Computed values

conversion of adsorbed Ti(NH)Cl4 to adsorbed Ti(HCl)NCl3 on the N/Ti-terminated TiN(100) surface / harmonic transition-state theory on rev-vdW-DF2 (remark: this method missed its lab check on barriers; no saddle was found on the path) / log10(kf/s⁻¹) at 200 °C: -0.3 / log10(kf/s⁻¹) at 300 °C: 2.3 / log10(kf/s⁻¹) at 400 °C: 4.1